First-principles data

Q: What does r2SCAN give for a Ga atom (bonded to 4 O; 3.00 Å from the defect) at an O vacancy holding one H (charge +1; as H on metal; the missing O was bonded to 2 Ga and 1 Zn; nearest metals Ga at 1.9 Å, Zn at 2.4 Å, Ga at 2.9 Å, Ga at 3.0 Å and In at 3.5 Å) in amorphous InGaZnO4 (remark: not checked against measurements; a learned potential made the glass; without the cell's charged background, about 0.2 eV higher per unit of positive charge; with the core hole its sign may differ)?
A: The initial-state gallium 1s core-electron binding energy minus its mean value in the film without defects is 0.18 eV and the ΔEB(Ga 1s, initial state) with respect to the same site in the defect-free cell is 0.17 eV.